Compound; Space group; Case; Theory; Remark; Result
CsLaSn₂O₆; I-42m, tetragonal; -; SevenNet-l3i5 (machine-learned potential); -; average volume per atom 14.5 Å³/atom
MoCrC₂Se₂; P2/m, monoclinic; -; r²SCAN; -; density of states N(E) averaged over approximately E_F ± 0.2 eV 0.435 states/eV per atom
MnCoS₂; R-3m, rhombohedral; -1% [0001] uniaxial strain; LDA; -; "density of states N(E) averaged over approximately E_F ± 0.2 eV 0.784 states/eV per atom; Fermi velocity averaged over the Fermi surface 2.994 10⁵ m/s; DOS spin polarization near E_F -43.52 %; largest local magnetic moment (spin contribution) 3.626 μ_B"
MoFeNi; P3m1; -; PET-OMat-S (machine-learned potential); without LO-TO splitting; maximum zone-center phonon frequency (no LO-TO splitting) 267 1/cm